Computed values

Task: estimate the DFT (LDA) result for an As_N center in MgZr3N in Pmmm, #47 (1 in 6).
Answer: electronic density of states near the Fermi level (within about 0.4 eV) 0.744 states/eV per atom

Task: estimate the DFT-PBEsol result for the Sc4Te4Se(110) surface in C2/m, #12 (15.1 Å film).
Answer: surface energy γ 1.04 J/m²

Q: What does HISS give for the CaAg2Sn(100) surface in Pmmn, #59 (12.2 Å film)?
A: The calculated E_gap is 0.00 eV.

Q: What does TASK give for a two-dimensional structure of AuGaTe2 in Ibam, #72 (2 layers)?
A: The me* is 0.21 m_e.